{"formula": "Y5ScN6", "sg": "#12", "xc": "DFT-HSE06", "calculated smallest direct gap [eV]": 1.594}
{"formula": "Cs2SrZn2S4", "sg": "C2/m", "xc": "DFT-PBEsol", "calculated smallest direct gap [eV]": 2.334}
{"formula": "Lu2TaNbSe8", "sg": "#5", "xc": "DFT-HSE06", "calculated smallest direct gap [eV]": 0.742}
{"formula": "Cs2K2OCl2", "sg": "#139", "xc": "SCAN", "calculated smallest direct gap [eV]": 1.611}
{"formula": "stannite Ag2CdSnS4", "xc": "sX-LDA", "calculated smallest direct gap [eV]": 1.116}
{"formula": "TiO2(B)", "sg": "C2/m", "case": "+1% uniaxial strain along [001]", "measured": "unstrained TiO2 (anatase, I41/amd): smallest direct gap = 3.5 eV", "xc": "DFT-HSE06", "calculated smallest direct gap [eV]": 4.577}
{"formula": "InGaAlSb3", "sg": "#20", "xc": "DFT-HSE06", "calculated smallest direct gap [eV]": 1.008}
{"formula": "cotunnite-type SnCl2", "sg": "#62", "measured": "band gap = 3.9 eV", "xc": "r²SCAN+rVV10", "calculated smallest direct gap [eV]": 3.618}